DFT results

r2SCAN run on Ca2SnO4 [Pbam] finished: hole mass in the heaviest direction = 4.145 mₑ, holes' distance to the next band at their edge = 0.05 eV
r2SCAN+rVV10 run on spinel MgSc2Se4 finished: hole mass in the heaviest direction = 0.83 mₑ, holes' distance to the next band at their edge = 0.00 eV, electrons' least distance to the next band, among the states near their edge = 0.19 eV, holes' least distance to the next band, among the states near their edge = 0.00 eV, mean mass of the heavier carrier = 0.83 mₑ
r2SCAN+rVV10 run on Zn2P2Se6 [R-3] (remark: or more) finished: hole mass in the heaviest direction = 50 mₑ
r2SCAN+rVV10 run on cadmium tin selenide Cd3SnSe5 [P1, #1] finished: hole mass in the heaviest direction = 2.38 mₑ, holes' distance to the next band at their edge = 0.09 eV, electrons' least distance to the next band, among the states near their edge = 2.29 eV, holes' least distance to the next band, among the states near their edge = 0.04 eV, distance from the electrons' edge to the other spin's = 0.00 eV, distance from the holes' edge to the other spin's = 0.00 eV